With transition-state theory on r²SCAN+rVV10, we obtain for tricarbonyl(trimethylenemethane)ruthenium adsorbed on hydroxylated monoclinic HfO2(-111), with 2.3 terminal OH and 2.3 bridging OH per nm² (1.31 nm² cell) (remark: not checked against measurements) an Arrhenius activation energy of molecular desorption at 250 °C of 0.85 eV, a log10 of the pre-exponential factor for molecular desorption in s⁻¹ at 250 °C of 17.8, a log10 of the first-order rate constant for molecular desorption in s⁻¹ at 150 °C of 7.7, a log10 of the first-order rate constant for molecular desorption in s⁻¹ at 250 °C of 9.6, a log10 of the first-order rate constant for molecular desorption in s⁻¹ at 350 °C of 10.9 and a log10 of the first-order rate constant for molecular desorption in s⁻¹ at 450 °C of 11.9.